intermediate in the aqueous cleavage of the Sn-O bond of Sn(OH)3-OSn(OH)2CH3 (a cluster model of a tin-oxo resist) by HCl, 3 further explicit waters, etchant at 1 mol/L, its parts already together, a path on which the metal first binds the new group; at this point: with the bond whole and a new group other than water on the metal by ωB97M-V/SMD//B3LYP-D4 => Wiberg bond index of the Sn–O bond to the leaving group 0.33, charge of the central Sn in Knizia's intrinsic atomic orbital scheme 1.82 e, partial charge on the leaving oxygen from intrinsic atomic orbital analysis -0.84 e, Wiberg bond index (WBI) for the new Sn-Cl bond 0.63
gaseous WCl(NH2)⁻, anion of: amidochlorotungsten by ωB97M-V//ωB97X-D3(BJ) => ground state multiplicity M 4
amorphous InGaZnO4, In atom (bonded to 5 O; 3.55 Å from the defect) at interstitial H (charge -1; as H on metal; nearest metals Zn at 1.7 Å, In at 1.8 Å, Ga at 2.9 Å, Zn at 3.0 Å and In at 3.2 Å) by r2SCAN meta-GGA (remark: not checked against measurements; a learned potential made the glass; usually not the lowest form at this charge; includes a lasting rearrangement of the glass; without the cell's charged background, about 0.2 eV higher per unit of positive charge; with the core hole its sign may differ) => In 1s XPS binding energy shift (initial-state approximation) referenced to the mean of all In sites in the defect-free film 0.31 eV, initial-state ΔBE(In 1s) vs. the same atom without the defect 0.00 eV
acetic acid adsorbed on bare GaN(10-10), coverage 1.01 per nm², intact by ωB97M-V//r2SCAN+rVV10 (remark: not checked against measurements; at best metastable, as a reacted form is lower in r2SCAN+rVV10) => adsorption energy (negative if bound) -1.72 eV
gas-phase dissociation ZnCl(hfac)⁺ → Zn(hfac) + Cl⁺, hfac: hexafluoroacetylacetonato by ωB97M-V//ωB97X-D3(BJ) (remark: not checked against measurements) => ΔE of dissociation at 0 K 7.46 eV
clean Ru(0001), reaction [C6H5N]H* + Ru(dmpd)2 → [C6H5N]Ru(dmpd)* + Hdmpd (Ru(dmpd)2 = bis(2,4-dimethylpentadienyl)ruthenium) at a full inhibitor layer of aniline (bound by aniline → C6H6N* + ½ H2; 1.9 per nm²), supercell area of 1.57 nm² by rev-vdW-DF2//r2SCAN+rVV10 (remark: not checked against measurements) => final-state energy with products adsorbed, relative to reactants at infinite separation 0.86 eV
gaseous RhCp(C2H4), name: (cyclopentadienyl)(ethylene)rhodium by binary-encounter-Bethe (BEB) theory on Hartree-Fock orbitals with an ωB97M-V threshold (remark: not checked against measurements; Hartree-Fock's electronic state may differ from DFT's) => total ionisation cross section σ_ion for 50 eV electrons 20.7 Å², total ionisation cross section σ_ion for 70 eV electrons 21.9 Å², total ionisation cross section σ_ion for 100 eV electrons 21.4 Å², total ionisation cross section σ_ion for 200 eV electrons 17.1 Å², total ionisation cross section σ_ion for 500 eV electrons 10.1 Å², total ionisation cross section σ_ion for 1000 eV electrons 6.17 Å²
Si(001)-(2×1):H with a single Ge atom directly beneath the reaction site, reaction Si2H6(g) + H* → SiH3* + SiH4(g) (exchange with a surface group; the molecule's Si atom gives one of its own H atoms to the leaving group, and takes the surface's) at a surface Si atom, surface supercell of 2.36 nm² by r2SCAN+rVV10 => d(Si–Si) at the TS (bond formed) 3.06 Å, TS bond distance Si-H, shorter of the two bonds formed in the reaction 1.57 Å, distance between Si and H at the transition state, the longer of two bonds the reaction forms 2.24 Å, TS bond length of the Si–Si bond that is cleaved 2.60 Å, TS bond length of the shorter of the two Si–H bonds that are cleaved 1.51 Å, transition-state interatomic distance of the Si–H bond broken in the reaction, larger of two values 1.81 Å
clean Ir(111), F atom (bonded to Ir of the surface; one of 2 alike) of reacted NF3 (split into FN (on Ir) and 2 × F (on Ir)), 0.98 nm⁻² coverage by PBEsol ΔSCF on r2SCAN+rVV10 geometries (remark: not checked against measurements; other products may be lower) => F 1s CLS vs. N-bonded F in gas-phase NF3 (WF of the adsorbate-free surface added) -7.18 eV
gaseous Mo(CO)4(SMe2)⁻, doublet, anion of: tetracarbonyl(dimethyl sulfide)molybdenum by ωB97X-D3(BJ) => largest C–Mo–S bond angle 176 °
HfZrO4 (space group Pc), Cu on Hf's site, net spin 1 μB at charge -2 and 0 μB at charge -3 by r2SCAN meta-GGA (remark: such values missed their lab check) => reorganization energy in charge state -2, from the optimized geometry of charge state -3 1.42 eV, reorganization energy in charge state -3, from the optimized geometry of charge state -2 0.91 eV
reaction Ni(Me-amd)* → Ni(CH3NC(CH3)NCH2)* + H* on Ni-terminated δ-Ni2Si(100) (axes b < a < c), Me-amd: N,N'-dimethylacetamidinate by rev-vdW-DF2 (remark: this method puts whole depositions too far uphill) => surface reaction energy ΔE, each adsorbate in its own cell 0.29 eV